Q: What does ωB97M-V/SMD//B3LYP-D4 with no outer waters give for [CdBr(H$_2$O)$_5$]+ in aqueous media (distorted octahedral singlet complex)?
A: The intrinsic atomic orbital charge on Cd is 1.52 e, the intrinsic atomic orbital charge on the Br ligand is -0.79 e, the mean intrinsic atomic orbital charge per water ligand is 0.05 e and the intrinsic atomic orbital charge on the most positive H is 0.430 e.